DFT results

LaY2LuO6 [P3m1], (11-20) surface, 5.5 Å film; HSE06@PBE; electron affinity (EA) 1.24 eV
WSiC$_2$ [P6$_3$mc]; PBEsol; lattice parameter along the a axis 3.083 angstrom; lattice parameter c 11.22 angstrom; ρ 8.483 g cm⁻³; nearest-neighbor distance averaged over all atoms 1.931 angstrom; minimum atomic pair distance r$_{min}$ 1.870 angstrom
stannite-type Cu$_2$ZnSnS$_4$, As$_\text{S}$, 1-in-16 replacement; PBE; calculated occupied-unoccupied gap 0.000 eV
NbAs [I4$_1$md], (1 1 0) facet, thickness t = 4.9 Å; PBEsol; E$_{vac}$ − E$_F$ 4.70 eV